First-principles data

- Pd2Ge (P31m), As substituting for Pd (11-fold site), 1 in 18: hybrid DFT (HSE06) density of states within about 0.4 eV of the Fermi energy 0.182 states/eV per atom
- Ag1 Al1 Ca1 Y1 (F$\bar{4}$3m), neutral silver vacancy, simulation box of 32 atoms: r2SCAN-L density of states within about 0.4 eV of the Fermi energy 0.594 states/eV per atom
- Ag1 Au3 Zn8 Zr4 (Imm2): SG4 density of states within about 0.4 eV of the Fermi energy 0.483 states/eV per atom
- Cu3 Ni3 S8 (R$\bar{3}$m): WC density of states within about 0.4 eV of the Fermi energy 0.656 states/eV per atom